Computed values

| Crystal | Space group | Theory | Bulk modulus under hydrostatic pressure [GPa] |
|---|---|---|---|
| Y15FeO16(O2)8 | Cm | r2SCAN, under hydrostatic pressure | 152 |